Simulation summary

Compound  Symmetry  Case  Functional  Remark  Result
orthorhombic Mo$_4$Al$_3$  Fmmm  -  r2SCAN meta-GGA  -  density of states within about 0.2 eV of the Fermi level 0.535 states/eV per atom
orthorhombic Ti$_3$C  Cmcm  -  r2SCAN meta-GGA  -  energy of formation -0.4 eV per atom
trigonal VHf$_3$S$_4$Te$_4$  P3m1  -  PBEsol+SOC  -  theoretical band gap 0.0 eV
rhombohedral Al$_7$PAs$_4$Sb$_2$  R3m  -  DFT (PBEsol)  -  bulk modulus 67 GPa
orthorhombic CoPd$_2$  Pnma  -  PET-OMat-S (machine-learned potential)  without LO-TO splitting  top optical phonon 222 cm⁻¹
hexagonal ordered Si$_{0.5}$Sn$_{0.5}$  P6$_3$mc  -  r2SCAN meta-GGA  -  lowest optical phonon at the zone centre (negative if imaginary) 52.75 cm⁻¹
monoclinic Mo$_3$Ni$_2$AgAl$_{15}$  Cm  -  EAM (force field)  doubtful: it relaxed to a cell whose proportions differ from the given one's by over 8%; without LO-TO splitting  top optical phonon 285 cm⁻¹
rhombohedral Ca$_4$ZnPb$_2$  R-3m  -  r2SCAN meta-GGA  -  theoretical band gap 0.0 eV
orthorhombic CO$_2$ (carbon dioxide)  Pnma  external pressure of 2 GPa  DFT-LDA  -  hole mass (harmonic mean over directions) 3.481 m_e
cubic RbNaCu$_2$H$_4$  F-43m  -  r2SCAN-L  -  volume 13 Å³ per atom
rhombohedral CdBi$_2$S$_4$  R-3m  uniaxial strain ε = -0.75% along [1-100]  MACE-MPA-0+D3(BJ) (machine-learned potential)  -  energy relative to the unstrained cell 0.283 meV/atom; uniaxial stress, positive in tension -0.499 GPa
orthorhombic Li$_2$SiS$_2$Se  Imm2  -  PET-OMAD-S (machine-learned potential)  -  lowest optical phonon at the zone centre (negative if imaginary) 94.46 cm⁻¹